DFT results

Crystal, Symmetry, Case, Functional, Remark, Result
Bi₂HgSn(112̄0), R3̄m, 6.6 Å thin film, GGA-PBEsol, -, surface energy 0.45 J/m2
BaGa₆Mg₂(100), Immm, 8.6 Å thin film, PET-OMat-S (machine-learned potential), -, surface energy 0.61 J/m2
As₂Cu₃La₃Mg₃P₄, Cm, -, PET-MAD-S 1.6 (machine-learned potential), -, formation energy -1.04 eV/atom
Al₂Ir₃Mo(110), P4/mmm, 8.1 Å thin film, HSE, -, work function 4.83 eV
antifluorite GeMg₂, Fm3̄m, "substitutional chromium impurity at the magnesium site, 1 of 32 replaced", PBEsol+DMFT, -, largest lasting moment of a d shell in the paramagnet 4.512 μB; largest instantaneous moment of a d shell 4.574 μB
MoS₃SeW, C2/m, "ultrathin sheet, 2L", rVV10, -, hole mass (harmonic mean over directions) 1.314 m_e
Au₂SnSrZn, I4̄m2, -, r²SCAN, -, lattice constant a 4.471 Å; lattice constant c 11.63 Å; density 9.507 g/cm³; mean distance to the nearest neighbour 2.858 Å; shortest distance between two atoms 2.711 Å
V4MnAl, P4/mmm, "Nb substituting for V (next to 4 Al, 1 Mn and 9 V), 1 in 16", vdW-DF-cx, doubtful: it includes the strain energy of another functional's geometry, substitution energy 0.30 eV
CoMg₄Rh₃Si₂, Amm2, -, r²SCAN, -, formation energy -0.54 eV/atom
Al₃Ge₂Mg₃Pd(101̄0), P6̄2m, 5.8 Å thin film, r²SCAN, -, work function 4.20 eV
Ba2N2At, C2/c, -, r2SCAN+SOC, -, density of states within about 0.2 eV of the Fermi level 0.450 states/eV per atom
Bi₃GaHf₂, P4̄m2, "neutral bismuth vacancy (5-fold site), vs. pure elements, 24 atoms/cell", r²SCAN, -, formation energy 2.35 eV
Pd3Ag8, C2/m, -, GGA-PBEsol, -, volume 16.0 Å³/atom
AsCuGeTe, R3m, "neutral native arsenic interstitial, vs. pure elements, 28 atoms/cell", rev-vdW-DF2, doubtful: it includes the strain energy of another functional's geometry, formation energy 1.76 eV
La3Pd4, P21/m, "neutral La vacancy (7-fold site), 28-atom cell, La-rich", N12, doubtful: it includes the strain energy of another functional's geometry, formation energy 3.08 eV
Cu2MnZrS4, Fmm2, "neutral Cu vacancy, 32-atom cell, from the pure elements", GGA-PBEsol, -, formation energy 0.94 eV
C₃CoN₃Sr₃, P6₃/m, -, r2SCAN50, -, calculated band gap 3.79 eV
Cs₂Hg₃S₈Sn₂, P1̄, "substitutional aluminum impurity at the mercury site (3-fold site), 1 of 6 replaced", GGA-PBEsol, -, substitution energy -1.50 eV
CInYb₃, Pm3̄m, "substitutional nitrogen impurity at the carbon site, 1 of 7 replaced", r²SCAN, -, density of states within about 0.4 eV of the Fermi level 5.501 states/eV per atom
Hf₂NbTe₈Ti, P1, -, SCAN+rVV10, -, density of states within about 0.4 eV of the Fermi level 0.438 states/eV per atom
MoPd₁₂, Im3̄, -, GGA-PBEsol, -, density of states within about 0.4 eV of the Fermi level 1.170 states/eV per atom; shear modulus (Hill average) 56.98 GPa; Young's modulus (Hill average) 155.5 GPa; elastic constant C11 284.3 GPa; elastic constant C12 144.5 GPa; elastic constant C44 49.68 GPa
UFe8Al4, I4/mmm, "Co substituting for Fe (site 2 of 2), 6.25% Co", PBEsol+SOC, doubtful, "density of states within about 0.4 eV of the Fermi level 1.115 states/eV per atom; largest spin moment on one atom 1.754 μB; largest orbital moment on one atom, in size 0.968 μB"
Sc2IrO6, P42/mnm, "Yb substituting for Sc, 1 in 8", HSE, doubtful: it includes the strain energy of another functional's geometry, substitution energy 2.96 eV
Mg3Pd4Al2, P-3m1, "neutral Mg vacancy (8-fold site), 36-atom cell, from the pure elements", PET-OMat-S (machine-learned potential), -, formation energy 1.66 eV
MoN₄U, P4/mmm, -, GGA-PBEsol, -, density of states within about 0.4 eV of the Fermi level 0.608 states/eV per atom; highest zone-centre vibration of the computed cell 704.2 cm⁻¹
AgF₁₂Nb₂, -, ultrathin sheet, GGA-PBEsol, -, work function 8.38 eV
MgCdSSe, Pm, "(010) surface, 6.2 Å film", HSE12, -, calculated band gap 3.47 eV
AsNi₅Si, P4/mmm, -, PBEsol+DMFT, -, largest lasting moment of a d shell in the paramagnet 0.055 μB; largest instantaneous moment of a d shell 0.998 μB; mass enhancement of the quasiparticles 1.325
Al₇Ga₂W₂(010), C2/m, 12.2 Å thin film, HISS+SOC, -, density of states within about 0.2 eV of the Fermi level 0.387 states/eV per atom
MgPd₃Sc₂(101̄0), P3̄m1, 11.9 Å thin film, GGA-PBEsol, -, density of states within about 0.2 eV of the Fermi level 0.609 states/eV per atom
Ir₅V, Amm2, -, PBEsol+DMFT, -, calculated band gap 0.00 eV
α-Sn, Fd-3m, "Ru substituting for Sn, 1 in 32", GGA-PBEsol, -, density of states within about 0.4 eV of the Fermi level 0.212 states/eV per atom